formula  symmetry  case  observed  functional  result
PdCoNi2  F-43m  -  -  DFT-PBE  unit-cell edge length a 5.819 angstrom; theoretical density 9.531 g cm⁻³; ⟨dNN⟩ 2.520 angstrom
InGa7Se7S  P3m1  +2% uniaxial strain along [11-20]  -  PBE+D3(BJ)  unit-cell edge length a 3.793 angstrom; c 31.88 angstrom; theoretical density 4.905 g cm⁻³; ⟨dNN⟩ 2.477 angstrom; smallest first-neighbour distance of selenium 2.483 angstrom; distance from selenium to the furthest atom in its first coordination sphere 2.501 angstrom
MnNiZn2  P4/mmm  -  -  DFT (LDA)  unit-cell edge length a 2.637 angstrom; c 6.628 angstrom; theoretical density 8.805 g cm⁻³; ⟨dNN⟩ 2.469 angstrom
Mg4MnNi3O8  R-3m  -  -  PBE+U  unit-cell edge length a 6.041 angstrom; c 14.75 angstrom
ordered Hf0.5Zr0.5N  P-6m2  P-6m2 order with 17% unlike pairs  -  DFT-PBE  unit-cell edge length a 3.172 angstrom; c 16.42 angstrom; theoretical density 10.36 g cm⁻³; ⟨dNN⟩ 2.280 angstrom
SrTiO3  P4mm  at 15 GPa  SrTiO3 (Pm-3m) at ambient pressure: density 5.13 g/cm³ (synthetic)  DFT-PBEsol  unit-cell edge length a 3.807 angstrom; c 3.807 angstrom; theoretical density 5.524 g cm⁻³; ⟨dNN⟩ 2.061 angstrom; smallest first-neighbour distance of strontium 2.692 angstrom; distance from strontium to the furthest atom in its first coordination sphere 2.692 angstrom
WSiGe  P3_212  -0.75% uniaxial strain along [0001]  -  DFT-r2SCAN  unit-cell edge length a 4.701 angstrom; c 6.650 angstrom; theoretical density 11.14 g cm⁻³; ⟨dNN⟩ 2.593 angstrom; smallest first-neighbour distance of tungsten 2.595 angstrom; distance from tungsten to the furthest atom in its first coordination sphere 2.755 angstrom
rock-salt InAs  Fm-3m  -  InAs (cubic, F-43m): density 5.667 g/cm³ (300 K)  DFT-PBE  unit-cell edge length a 5.751 angstrom; theoretical density 6.626 g cm⁻³; ⟨dNN⟩ 2.875 angstrom